Computed values

A Ga atom (with a share of the trapped electrons; neighbours O at 1.89, 1.98 and 2.02 Å; nearest metal Ga at 2.52 Å; 1.69 Å from the defect) at an O vacancy (charge 0; the missing O was bonded to 3 Ga; nearest metals Ga at 1.4 Å, Ga at 1.7 Å, Ga at 2.3 Å, Ga at 3.3 Å and Ga at 3.4 Å) in Ga2O3 (amorphous) was studied in r²SCAN ΔSCF (remark: not checked against measurements; a learned potential made the glass; includes a lasting rearrangement of the glass), where its core-level Ga 2p binding-energy shift (relative to its element's mean in the defect-free film) equals -0.66 eV.